DFT (r2SCAN) run on In2Al3P4Sb (space group Cm), (010) surface, 4.1 Å film finished: surface energy = 0.6 J/m2
r²SCAN+SOC run on GaAlSSe₂ (space group Cc, #9), (0 1 0) facet, 23.0 Å thick layer (remark: doubtful: it includes the strain energy of another functional's geometry) finished: surface energy = 0.4 J/m2
hybrid DFT (HSE06) run on TaNbN2 (space group P-62m), (10-10) surface, 14.6 Å film (remark: doubtful: it includes the strain energy of another functional's geometry) finished: surface energy = 3.5 J/m2
vdW-DF-C09 run on BaMg₅Pt₂ (space group Immm, #71), (0 1 0) facet, 8.2 Å thick layer (remark: doubtful: it includes the strain energy of another functional's geometry) finished: surface energy = 1.0 J/m2
mBEEF run on Ag₂Te₂Se (space group C2/m, #12), (1 0 0) facet, 3.5 Å thick layer (remark: doubtful: it includes the strain energy of another functional's geometry) finished: surface energy = 0.2 J/m2
hybrid DFT (HSE06) run on MnFe₇ (space group I4/mmm, #139), (1 0 0) facet, 3.9 Å thick layer (remark: doubtful: it includes the strain energy of another functional's geometry) finished: surface energy = 2.0 J/m2
DFT (PBEsol) run on Sc₄PtNi₂Au (space group R3̄m, #166), (101̄0) facet, 3.9 Å thick layer finished: surface energy = 1.5 J/m2
MACE-MPA-0 (machine-learned potential) run on Ag₃SiTe₄ (space group I4̄2m, #121), (1 0 0) facet, 6.2 Å thick layer finished: surface energy = 0.2 J/m2
DFT (r2SCAN) run on EuFCl (space group P4/nmm, #129), (1 0 0) facet, 10.1 Å thick layer finished: surface energy = 0.6 J/m2
SOGGA run on Ti₄Fe₂As₃ (space group Amm2, #38), (0 1 0) facet, 22.1 Å thick layer (remark: doubtful: it includes the strain energy of another functional's geometry) finished: surface energy = 2.3 J/m2
MACE-MPA-0 (machine-learned potential) run on Cu₂Ru₃O₈ (space group C2/m, #12), (1 0 0) facet, 4.7 Å thick layer finished: surface energy = 0.4 J/m2
DFT (r2SCAN) run on V₂RhPd₂ (space group I4/mmm, #139), (1 1 0) facet, 5.7 Å thick layer finished: surface energy = 2.4 J/m2
DFT (PBEsol) run on La₄RhPd (space group P4/mcc, #124), (1 0 1) facet, 7.1 Å thick layer finished: surface energy = 0.9 J/m2
optB88-vdW run on TaVB₄ (space group P6/mmm, #191), (112̄0) facet, 9.1 Å thick layer (remark: doubtful: it includes the strain energy of another functional's geometry) finished: surface energy = 2.9 J/m2
DFT (r2SCAN) run on HfCoSi (space group P4/nmm, #129), (1 0 0) facet, 9.2 Å thick layer finished: surface energy = 2.6 J/m2
hybrid DFT (HSE06) run on Cr₃Mn₄ (space group I4/mmm, #139), (0 0 1) facet, 9.7 Å thick layer (remark: doubtful: it includes the strain energy of another functional's geometry) finished: surface energy = 3.6 J/m2
HSE12s run on Pt₂NiSi₄ (space group R3̄m, #166), (112̄0) facet, 9.4 Å thick layer (remark: doubtful: it includes the strain energy of another functional's geometry) finished: surface energy = 1.4 J/m2
PET-MAD-S 1.6+D3(BJ) (machine-learned potential) run on Cd5S3Se2 (space group Cm), (010) surface, 6.3 Å film finished: surface energy = 0.6 J/m2
DFT (PBEsol) run on V₃Cu (space group Cmmm, #65), (1 0 0) facet, 9.2 Å thick layer finished: surface energy = 2.7 J/m2
DFT (r2SCAN) run on Rh₅Pd (space group P4/mmm, #123), (1 0 1) facet, 10.4 Å thick layer finished: surface energy = 2.4 J/m2
hybrid DFT (HSE06) run on HfNi₇As₂ (space group I4/mmm, #139), (1 0 0) facet, 5.6 Å thick layer (remark: doubtful: it includes the strain energy of another functional's geometry) finished: surface energy = 1.7 J/m2
r²SCAN+rVV10 run on Sr2ZnPAs (space group P21/m), (100) surface, 7.0 Å film finished: surface energy = 0.5 J/m2
DFT (r2SCAN) run on TaNb2Ru5 (space group Pbam), (100) surface, 10.8 Å film finished: surface energy = 3.0 J/m2
DFT (PBEsol) run on CrGe (space group P6/mmm), (10-10) surface, 14.3 Å film finished: surface energy = 2.0 J/m2
HISS run on Pd4Te (space group P-421c), (110) surface, 3.8 Å film (remark: doubtful: it includes the strain energy of another functional's geometry) finished: surface energy = 1.2 J/m2
BEEF-vdW run on NaSr₃Sb₂H (space group Immm, #71), (0 1 0) facet, 12.2 Å thick layer (remark: doubtful: it includes the strain energy of another functional's geometry) finished: surface energy = 0.7 J/m2
r²SCAN+SOC run on BaRhCu2 (space group R-3m), (11-20) surface, 4.3 Å film (remark: doubtful: it includes the strain energy of another functional's geometry) finished: surface energy = 1.1 J/m2
MEAM (force field) run on Pd4Cu (space group I4/mmm), (110) surface, 5.8 Å film finished: surface energy = 1.7 J/m2
DFT (r2SCAN) run on ZnVO₃ (space group Pnma, #62), (0 0 1) facet, 10.1 Å thick layer finished: surface energy = 1.1 J/m2
r²SCAN+rVV10 run on Pb₄SSe₂Te (space group P4/mmm, #123), (1 1 0) facet, 12.3 Å thick layer finished: surface energy = 0.2 J/m2
SOGGA run on NaMg₂AlSe₄ (space group I4̄2m, #121), (1 0 0) facet, 12.6 Å thick layer (remark: doubtful: it includes the strain energy of another functional's geometry) finished: surface energy = 0.6 J/m2
DFT (LDA) run on MnFeGe (space group Pmmn, #59), (0 1 0) facet, 5.7 Å thick layer (remark: doubtful: it includes the strain energy of another functional's geometry) finished: surface energy = 2.5 J/m2